The point defect O$_{i}$ in α-quartz silica [P3$_{2}$21, no. 154] (charge +1, spin 1/2, about C1 symmetry, nucleus: O with 2 Si at 1.58 to 1.64 Å, 3.34 Å from the atom with the most spin) was studied in HSE06, where its smallest-magnitude principal value of the ¹⁷O hyperfine tensor equals 1.76 MHz, its principal component of A(¹⁷O) with the second-largest magnitude equals 1.84 MHz, its ¹⁷O A-tensor eigenvalue of largest magnitude equals -7.29 MHz and its core correction A$_{1c}$ to the ¹⁷O Fermi-contact hyperfine coupling equals 2.28 MHz.